First-principles data

Q: What does r2SCAN give for Nb2VFe5B2 (P4/mbm)?
A: The shear modulus is 138 GPa, the Young's modulus is 331 GPa, the Poisson ratio is 0.20, the density is 8.10 g/cm³, the hydrostatic bulk modulus is 176 GPa and the universal anisotropy index is 0.45.

Task: estimate the r2SCAN result for Zr2AlC (R-3m).
Answer: shear modulus 85.9 GPa, Young's modulus 210 GPa, Poisson ratio 0.22, density 5.31 g/cm³, hydrostatic bulk modulus 126 GPa and universal anisotropy index 0.90
Experimentally, Zr2AlC (P63/mmc) has a density of 5.3 g/cm³ (theoretical density from lattice parameters).